First-principles data

Formula & Case & Functional & Remark & Result \\
\hline
decomposition of adsorbed CH$_2$CC to adsorbed CH$_2$ and adsorbed C2 on the Mo(111) surface & - & optB88-vdW//rev-vdW-DF2 & the same calculation in rev-vdW-DF2 missed its lab check & energy barrier for the surface reaction from the adsorbed initial state 0.91 eV \\
CH$_3$C(C)CHCC(ads) → CH$_3$C(C)CHC(ads) + C(ads) on Ru(0001) & - & r²SCAN+rVV10//rev-vdW-DF2 & the same calculation in rev-vdW-DF2 missed its lab check & energy barrier for the surface reaction from the adsorbed initial state 1.27 eV \\
gaseous CH3OO & name: methylperoxyl radical & CCSD(T)//ωB97X-D3(BJ) & the ion is at best metastable & adiabatic IE 10.20 eV \\
lone copper adatom at an A step on Cu(111) whose edge has germanium in every second site & - & transition-state theory on RPBE with r²SCAN+rVV10's prefactor & the same calculation in r2SCAN+rVV10 missed its lab check on barriers; the added element's arrangement is assumed; only a scale, as the barrier is under 3 kT & on-terrace surface-diffusion hopping rate per path at 25 °C 1e+11 s⁻¹; on-terrace surface-diffusion hopping rate per path at 100 °C 1.9e+11 s⁻¹; on-terrace surface-diffusion hopping rate per path at 250 °C 3.7e+11 s⁻¹; on-terrace surface-diffusion hopping rate per path at 400 °C 5.4e+11 s⁻¹ \\
a-Al$_2$O$_3$ (7.2 OH/nm²) & reaction OH* + FC6H4NH2 → C6H5FN* + H2O, 1.11 nm² surface unit cell & r²SCAN+rVV10 & one patch of a glass that a learned potential made; the slab has a lower form & d$_{TS}$(H–O) of the bond formed in the reaction 1.21 Å; d$_{TS}$(Al–N) of the bond formed in the reaction 2.00 Å; N–H separation at the saddle point for the bond that breaks 1.31 Å; Al–O separation at the saddle point for the bond that breaks 1.99 Å; lower bound on the imaginary frequency of the transition state 974 cm^-1; ΔZPE‡ relative to the separated reactants -0.05 eV \\
gas-phase dissociation Y(MeCp)2⁺ → Y(MeCp) + MeCp⁺ & - & ωB97M-V//ωB97X-D3(BJ) & not checked against measurements; a ground state's spin is unsure & energy change on dissociation at 0 K 7.47 eV \\
otherwise H-covered Si(001)-2×1 & band of the umbrella of SiH3 bonded to Si (2 modes per cell) at the reacting site after the step Si2H6(g) → SiH3* + SiH3* (at the two atoms of one dimer (bare Si and bare Si)), 2.4 nm² cell & rev-vdW-DF2 & the product may have lower forms & intensity-weighted average harmonic wavenumber 828 cm^-1 \\
amorphous In-Zn-O with In:Zn = 1:2 & O atom (bonded to 2 In and 2 Zn; 3.68 Å from the defect) at an O vacancy (charge +2; the missing O was bonded to 1 In and 3 Zn; nearest metals Zn at 2.0 Å, Zn at 2.2 Å, In at 2.4 Å, Zn at 2.7 Å and Zn at 3.3 Å) & r2SCAN & such values missed their lab check; a learned potential made the glass; includes a lasting rearrangement of the glass & ¹⁷O C_Q 2.03 MHz; electric-field-gradient (EFG) asymmetry η 0.53 \\
amorphous multicomponent oxide with In, Ga and Zn cations in a mole ratio of 3:1:1 & O atom (bonded to 1 In and 2 Ga; 2.18 Å from the defect) at interstitial H (charge +1; as a hydroxyl; nearest metals In at 2.4 Å, In at 2.5 Å, In at 2.6 Å, Ga at 3.1 Å and In at 3.1 Å) & r2SCAN & not checked against measurements; a learned potential made the glass; without the cell's charged background, about 0.2 eV higher per unit of positive charge; with the core hole its sign may differ & O 1s BE shift (initial state only) vs. mean O BE of the defect-free film -0.06 eV; O 1s binding energy shift in the initial-state approximation, relative to the same atom without the defect 0.12 eV \\
amorphous In-Zn oxide (In:Zn = 1:1) & In atom (bonded to 5 O at 2.09 to 2.16 Å), defect-free, quenched sample 3 & r2SCAN & such values missed their lab check, which had only other elements; a learned potential made the glass & ¹¹⁵In NQCC (C_Q) 286 MHz; electric-field-gradient (EFG) asymmetry η 0.36 \\
(111)-oriented SrTiO$_3$/LaScO$_3$ perovskite superlattice & space group P1, fully relaxed cell, 3/1 cation-plane repeat & HSE06 on r²SCAN+rVV10 geometries & not checked against measurements; its symmetry isn't settled & computed bandgap energy 4.14 eV \\
interstitial H in amorphous In-Ga-Zn-O with an In:Ga:Zn atomic ratio of 1:3:6 & realization no. 6 of the 154-atom cell & HISS + transition-state theory with r²SCAN prefactors & a learned potential made the glass; the activation energy is too high, to judge by measurements & lg(D / cm² s⁻¹) at 100 °C, Fermi level at E$_C$, with trapping at charge -1 -15.6; lg(D / cm² s⁻¹) at 200 °C, Fermi level at E$_C$, with trapping at charge -1 -12.5; lg(D / cm² s⁻¹) at 300 °C, Fermi level at E$_C$, with trapping at charge -1 -10.5; lg(D / cm² s⁻¹) at 400 °C, Fermi level at E$_C$, with trapping at charge -1 -9.1 \\
rutile titanium dioxide & H$_{i}$, charge 0, spin 1/2, about C1 symmetry, nucleus: Ti with 6 O at 1.91 to 2.00 Å, 3.5 Å from the atom with the most spin & r²SCAN on HSE06 geometries & hardly checked against measurements for such a metal; much of the isotropic part may be the PAW potential's error; the orbital term is left out, and may be large; in a test radical the isotropic part was over 25% off the all-electron value & ⁴⁷Ti Fermi contact term a$_{iso}$ -2.58 MHz \\
amorphous InGaZnO$_4$ containing an O_i defect & peroxide site, bond lengths at q = 0: O–In 2.16 and 2.40 Å on one end, O–Ga 1.86 Å and O–In 2.24 Å on the other, E$_F$ = E$_C$, μ_O = ½E(O$_2$) & HSE06 (relaxed in HSE06) & a learned potential made the glass; not checked against measurements, and a related check on crystals missed; one site in one model & energy required to form the defect in charge state 0 1.04 eV; energy required to form the defect in charge state -1 0.00 eV; energy required to form the defect in charge state -2 -1.58 eV \\
hydrogenated amorphous silicon carbonitride (SiCN:H) with 21% H (modelled as Si46N32C26H28) & one CH4 molecule & PBE0-D3(BJ) on r²SCAN+rVV10 geometries & not checked against measurements; the glass is a bond-switching model; for the intact gas, which may also react with the glass; in some cells counted from a lower form of the glass & median diffusion activation energy E$_D$ (5 cells, maximum along the most favourable pathway through the glass, measured from the most stable site) 2.55 eV \\
the gas-phase reaction CoCp(CO) + C6H5OH → CoH(OC6H5)Cp(CO) & second reactant: a molecular model of a phenolic hydroxyl; surface modeled: an oxidised carbon mask, or a resist & ωB97M-V//ωB97X-D3(BJ) & - & Eckart transmission coefficient at 100 °C for the highest-energy transition state of the singlet path 2.9; Eckart transmission coefficient at 200 °C for the highest-energy transition state of the singlet path 1.9; Eckart transmission coefficient at 300 °C for the highest-energy transition state of the singlet path 1.5; Eckart transmission coefficient at 400 °C for the highest-energy transition state of the singlet path 1.4 \\